crystal	symmetry	system	method	remark	substitution energy E_sub [eV]
Ca2PtAuN	P4/mmm	P substituting for N, 1 in 8	r²SCAN	-	0.72
HfZr2Ga2	P4/mbm	Sn substituting for Ga, 1 in 12	vdW-DF3-opt1	doubtful: it includes the strain energy of another functional's geometry	0.10